DFT results

RPA@r2SCAN run on Hf4AuCuC2 (#187) finished: heat of formation = -0.6 eV per atom
PBEsol run on CoPtAl2 (#1) finished: heat of formation = -0.7 eV per atom
PBEsol run on In5SnSb2AsTe (#1) finished: volume per atom = 34 A^3/atom
PBEsol run on Ti5RuFe4 (P4/mmm), +2.4% uniaxial strain along [110], other dimensions held finished: near-Fermi-level density of states (DOS, window half-width ≈ 0.2 eV) = 0.352 states/eV per atom, energy difference ΔE with respect to the unstrained lattice = 6.890 meV/atom, longitudinal stress in uniaxial tension (+) or compression (−) = 7.802 GPa
PBEsol run on CoPt2Ni5 (I4/mmm), +1.5% uniaxial strain along [001], other dimensions held finished: average distance from each atom to its closest neighbor = 2.490 angstrom, distance from platinum to the closest atom in its first coordination shell = 2.614 angstrom, first-shell Pt bond distance (max.) = 2.645 angstrom
MACE-MPA-0 (machine-learned potential) run on 413 MAX phase Ti4AlN3 finished: heat of formation = -1.5 eV per atom
r2SCAN run on Mg6ZnAl (#38) finished: volume per atom = 20 A^3/atom
PBEsol run on Ge5Si4C (Imm2), at 5 GPa finished: near-Fermi-level density of states (DOS, window half-width ≈ 0.2 eV) = 0.089 states/eV per atom